Calculations on lithium iron phosphate (space group Pnma, No. 62) with vdW-DF2 yield an E_form of -2.13 eV per atom. When it is measured, the formation enthalpy is -1616 kJ/mol, or -2.393 eV/atom (triphylite, 298 K).
With r2SCAN0, we obtain for Mo₅Ge₃ (space group P6₃/mcm, No. 193) an E_form of -0.01 eV per atom.
With HSEsol, we obtain for iridarsenite (iridium diarsenide) an E_form of -0.69 eV per atom.
Calculations on NaSb (space group P21/c) with DFT (r2SCAN) yield an E_form of -0.45 eV per atom. Measurements on it find a formation enthalpy of -15.8 kcal/mol, or -0.343 eV/atom (monoclinic, 298 K).